DFT results

PBEsol on HSE06 geometries run on zinc blende GaP, Cu substitutional on Ga, charge 0, spin 1, about C3v symmetry, nucleus: Cu with 4 P at 2.27 to 2.32 Å, part of the defect and with the most spin (remark: transition-metal guests' couplings missed their lab check; sensitive to the k-mesh; much of the isotropic part may be the PAW potential's error; rough, as it's sensitive to the k-mesh; the orbital term is left out, and may be large) finished: isotropic ⁶³Cu hyperfine coupling a = -37.8 MHz
DFT-HSE06 run on α-Al2O3 (R-3c), N on O's site next to interstitial Cu, charge +1, spin 1/2, about C1 symmetry, nucleus: Cu with 1 N at 1.90 Å, 5 O at 1.96 to 2.05 Å and 2 Al at 2.22 to 2.25 Å, part of the defect and with the most spin (remark: transition-metal guests' couplings missed their lab check; much of the isotropic part may be the PAW potential's error; the orbital term is left out, and may be large) finished: isotropic ⁶³Cu hyperfine coupling a = -63.5 MHz
DFT-HSE06 run on m-HfO2, complex of a Cu interstitial and an Al substitutional on Hf, charge -1, spin 1/2, about C1 symmetry, nucleus: Cu with 2 O at 1.92 to 1.95 Å, 1 Al at 2.53 Å and 3 Hf at 2.60 to 2.84 Å, part of the defect and with the most spin (remark: transition-metal guests' couplings missed their lab check; this charge is never the stable one) finished: isotropic ⁶³Cu hyperfine coupling a = 1794 MHz, axial ⁶³Cu hyperfine coupling b (A∥ = a + 2b) = 51.4 MHz